## half-Heusler ZrNiGe [F-43m], -1.5% biaxial strain in the (001) plane
r2SCAN results
density: 7.507 g/cm³
mean distance to the nearest neighbour: 2.519 Å
shortest distance from Ni to its first shell of neighbours: 2.519 Å
longest distance from Ni to its first shell of neighbours: 2.519 Å
strain normal to the (001) plane: 1.067 %

## Ba2C3 [Pnnm, No. 58]
r2SCAN results
density: 4.407 g/cm³
mean distance to the nearest neighbour: 1.946 Å
lattice constant a: 6.792 Å
lattice constant b: 7.540 Å
lattice constant c: 4.572 Å
mean distance from the Ba site to its 5 nearest neighbours: 2.915 Å

## LuYO3 [Pnma, No. 62]
r2SCAN results
density: 7.688 g/cm³
mean distance to the nearest neighbour: 2.193 Å
lattice constant a: 5.854 Å
lattice constant b: 8.254 Å
lattice constant c: 5.576 Å
mean distance from the Lu site to its 6 nearest neighbours: 2.206 Å

## Tl3K2CsI6 [Cm, No. 8]
r2SCAN results
density: 4.693 g/cm³
mean distance to the nearest neighbour: 3.511 Å
lattice constant a: 8.642 Å
lattice constant b: 14.91 Å
lattice constant c: 9.187 Å
β of the conventional cell: 108.5 °

## MgYScPd2 [I-4m2]
r2SCAN results
density: 5.858 g/cm³
mean distance to the nearest neighbour: 2.774 Å
lattice constant a: 4.169 Å
lattice constant c: 12.10 Å
mean distance from the Pd site to its 5 nearest neighbours: 2.684 Å

## Zn4Au4InMgBa2 [C2/m, No. 12]
r2SCAN results
density: 8.884 g/cm³
mean distance to the nearest neighbour: 2.812 Å
lattice constant a: 17.30 Å
lattice constant b: 4.523 Å
lattice constant c: 7.834 Å
β of the conventional cell: 116.8 °

## Al3CoSc3SiGe [P-6, No. 174]
r2SCAN results
density: 4.176 g/cm³
mean distance to the nearest neighbour: 2.579 Å
lattice constant a: 6.595 Å
lattice constant c: 3.964 Å
mean distance from Ge to its 9 nearest neighbours: 2.754 Å
mean distance from Si to its 9 nearest neighbours: 2.734 Å

## InGaTe3 [P21/m]
rVV10 results
density: 5.427 g/cm³
mean distance to the nearest neighbour: 2.760 Å
lattice constant a: 7.515 Å
lattice constant b: 4.309 Å
lattice constant c: 11.21 Å
β of the conventional cell: 107.0 °

## InZn2HfLi2 [I4/mmm, No. 139]
r2SCAN results
density: 7.252 g/cm³
mean distance to the nearest neighbour: 2.740 Å
lattice constant a: 4.389 Å
lattice constant c: 20.82 Å
mean distance from Zn to its 8 nearest neighbours: 2.766 Å
mean distance from In to its 8 nearest neighbours: 2.876 Å

## Cd3MgBa2Ge4 [C222, No. 21]
PBEsol results
density: 6.373 g/cm³
mean distance to the nearest neighbour: 2.830 Å
lattice constant a: 6.541 Å
lattice constant b: 11.26 Å
lattice constant c: 6.557 Å
mean distance from Mg to its 4 nearest neighbours: 2.745 Å

## Co6Ga2TiSc3 [Immm, No. 71]
r2SCAN results
remark: doubtful: the cells may be in different spin or electronic states, so their differences needn't come from the stated change
density: 7.080 g/cm³
mean distance to the nearest neighbour: 2.537 Å
mean distance from Ti to its 8 nearest neighbours: 2.519 Å
mean distance from Ga to its 8 nearest neighbours: 2.610 Å

## ordered NiAl1.5In0.5 [Pn-3m, No. 224]
r2SCAN results
density: 5.370 g/cm³
mean distance to the nearest neighbour: 2.505 Å
lattice constant a: 5.786 Å
mean distance from In to its 4 nearest neighbours: 2.505 Å
mean distance from Al to its 4 nearest neighbours: 2.505 Å

## ordered GaAs0.5Sb0.5 [P4/nmm, No. 129]
r2SCAN results
density: 6.377 g/cm³
mean distance to the nearest neighbour: 2.708 Å
lattice constant a: 5.383 Å
lattice constant c: 6.041 Å
mean distance from the Ga site to its 6 nearest neighbours: 2.849 Å

## Pb2SSeTe2 [C2, No. 5]
PBEsol results
density: 6.741 g/cm³
mean distance to the nearest neighbour: 2.706 Å
lattice constant b: 5.721 Å
lattice constant c: 5.760 Å
β of the conventional cell: 114.4 °
mean distance from the Pb site to its 4 nearest neighbours: 3.055 Å

## Hg5S4Te [R3m]
r2SCAN results
density: 7.518 g/cm³
mean distance to the nearest neighbour: 2.589 Å
lattice constant a: 4.278 Å
lattice constant c: 52.64 Å
mean distance from the Hg site to its 4 nearest neighbours: 2.628 Å

## Tl2SCl6 [Immm, No. 71]
r2SCAN results
density: 4.612 g/cm³
mean distance to the nearest neighbour: 2.583 Å
lattice constant a: 6.928 Å
lattice constant b: 6.930 Å
lattice constant c: 9.803 Å
mean distance from the Tl site to its 12 nearest neighbours: 3.467 Å

## HfPt2Si2 [I4/mmm]
r2SCAN results
density: 13.05 g/cm³
mean distance to the nearest neighbour: 2.471 Å
lattice constant a: 3.981 Å
lattice constant c: 10.03 Å
mean distance from the Pt site to its 4 nearest neighbours: 2.428 Å

## NiPt2Hf [I4/mmm, No. 139]
r2SCAN results
density: 17.21 g/cm³
mean distance to the nearest neighbour: 2.773 Å
lattice constant a: 3.922 Å
lattice constant c: 7.870 Å
mean distance from the Hf site to its 12 nearest neighbours: 2.776 Å

## CuC2As3 [Cmcm]
rVV10 results
density: 5.147 g/cm³
mean distance to the nearest neighbour: 1.984 Å
lattice constant a: 3.021 Å
lattice constant b: 7.246 Å
lattice constant c: 18.41 Å
mean distance from the As site to its first shell of neighbours: 1.913 Å

## IrBa2H5 [I4mm, No. 107]
HSE06 results
density: 5.987 g/cm³
mean distance to the nearest neighbour: 1.981 Å
lattice constant a: 5.630 Å
lattice constant c: 8.258 Å
mean distance from the Ba site to its 10 nearest neighbours: 2.872 Å

## V2CIn [P6_3/mmc, No. 194]
r2SCAN results
density: 7.174 g/cm³
mean distance to the nearest neighbour: 2.248 Å
lattice constant a: 3.006 Å
lattice constant c: 13.53 Å
mean distance from the In site to its 12 nearest neighbours: 2.957 Å

## ZnCdMgSeS2 [C2, No. 5]
r2SCAN results
density: 4.063 g/cm³
mean distance to the nearest neighbour: 2.436 Å
lattice constant a: 5.714 Å
lattice constant b: 17.28 Å
lattice constant c: 5.716 Å
β of the conventional cell: 90.10 °

## Ti2SnZrTe8 [C2/m, No. 12]
r2SCAN+D3(BJ) results
density: 6.151 g/cm³
mean distance to the nearest neighbour: 2.805 Å
lattice constant a: 13.06 Å
lattice constant b: 7.936 Å
lattice constant c: 9.468 Å
β of the conventional cell: 133.1 °

## Au2CdPd [F222, No. 22]
r2SCAN results
density: 14.78 g/cm³
mean distance to the nearest neighbour: 2.890 Å
mean distance from Au to its 12 nearest neighbours: 2.898 Å
mean distance from Cd to its 12 nearest neighbours: 2.898 Å

## Ga2InAg3Te6 [C2, No. 5]
r2SCAN results
density: 5.850 g/cm³
mean distance to the nearest neighbour: 2.700 Å
lattice constant a: 14.51 Å
lattice constant b: 6.228 Å
lattice constant c: 9.044 Å
β of the conventional cell: 111.0 °

## Ba2Bi2O5 [Ima2]
PBEsol results
density: 7.471 g/cm³
mean distance to the nearest neighbour: 2.265 Å
lattice constant a: 16.15 Å
lattice constant b: 6.478 Å
lattice constant c: 6.567 Å
mean distance from the Bi site to its first shell of neighbours: 2.340 Å

## InGaLu3N5 [Imm2, No. 44]
r2SCAN results
density: 10.31 g/cm³
mean distance to the nearest neighbour: 2.279 Å
lattice constant a: 3.277 Å
lattice constant b: 4.696 Å
lattice constant c: 16.32 Å
mean distance from the Lu site to its 6 nearest neighbours: 2.332 Å

## MgCsSbBr6 [P312, No. 149], pressure: 1.5 GPa
r2SCAN results
density: 3.883 g/cm³
mean distance to the nearest neighbour: 2.764 Å
shortest distance from Sb to its first shell of neighbours: 2.798 Å
longest distance from Sb to its first shell of neighbours: 2.798 Å
change in volume: -9.851 %

## Ti2Au3 [C2/m]
r2SCAN results
density: 13.49 g/cm³
mean distance to the nearest neighbour: 2.829 Å
lattice constant a: 9.111 Å
lattice constant b: 4.029 Å
lattice constant c: 6.474 Å
β of the conventional cell: 134.6 °

## HfCaSi2O7 [C2, No. 5]
r2SCAN results
density: 4.744 g/cm³
mean distance to the nearest neighbour: 1.723 Å
lattice constant a: 6.846 Å
lattice constant b: 8.626 Å
lattice constant c: 4.679 Å
β of the conventional cell: 101.5 °

## AgLi5Sb2O8 [P-4, No. 81]
PBEsol results
density: 4.537 g/cm³
mean distance to the nearest neighbour: 1.957 Å
lattice constant a: 5.800 Å
lattice constant c: 5.595 Å
mean distance from Ag to its 4 nearest neighbours: 2.324 Å
mean distance from Li to its 4 nearest neighbours: 2.070 Å

## β-GaSe [P63/mmc]
r2SCAN+D3(BJ) results
density: 5.038 g/cm³
mean distance to the nearest neighbour: 2.443 Å
lattice constant a: 3.757 Å
lattice constant c: 16.04 Å
mean distance from the Se site to its 3 nearest neighbours: 2.456 Å
observed: density = 5.03 g/cm³ (hexagonal), a = 3.755, c = 15.94 Å (hexagonal)